Q: What does DFT-r2SCAN give for Sc2Co [I4/mcm] (remark: metallic, and in good metals electrons carry most of the heat)?
A: The bulk over shear modulus is 6.14, the longitudinal sound speed is 4.54 km/s, the transverse sound speed is 1.66 km/s, the mean sound speed is 1.89 km/s, the Debye temperature is 212 K and the minimum lattice thermal conductivity is 0.62 W/(m K).

Q: What does r²SCAN+U give for CaFe3O5 [Cmcm]?
A: The magnetic moment is 0.0 μB/atom.

Q: What does DFT-r2SCAN give for NiIrGe2 [Pmc21]?
A: The states at Fermi level with spin-orbit coupling is 0.29 per eV per atom.

Q: What does r²SCAN+rVV10 give for Fr2Cl13 [P-1]?
A: The field gradient Vzz (Fr) is -6.18 ×10²¹ V/m² and the field gradient's asymmetry (Fr) is 0.96.